DFT results

Pd8TaIn7 (Cmmm, no. 65), middle dopant pair / r²SCAN / shortest distance between the two Ta atoms: 4.680 Å